DFT results

Al(C$_2$H$_5$)$_2$I* dissociation to Al(C$_2$H$_5$)$_2$* + I* on the (110) face of the γ phase of TiAl, Al-terminated by harmonic transition-state theory on r²SCAN+rVV10//rev-vdW-DF2 (remark: the same calculation in rev-vdW-DF2 missed its lab check on barriers; no saddle was found on the path; the slab's lower magnetic state isn't used; a reactant or product has no intact minimum; further bonds break past the saddle) => common logarithm of the reaction probability per molecule striking the surface from the gas at 300 °C 0.0
amorphous SiO$_2$ film surface with an areal OH density of 4.1/nm², reaction MoOF4 → MoOF3* + F* at a full inhibitor layer of (dimethylamino)trimethylsilane (bound by SiMe3(NMe2) + H* → SiC3H9* + C2H7N; 2.8 per nm²), 1.45 nm² cell, gas at 10 Pa by transition-state theory on rev-vdW-DF2//r²SCAN+rVV10 (remark: not checked against measurements; an unconfirmed saddle; one patch of a glass that a learned potential made; the slab has a lower form; with estimated vibrations) => decadic logarithm of the rate coefficient in s⁻¹ for reaction out of the adsorbed state at 400 °C 1.2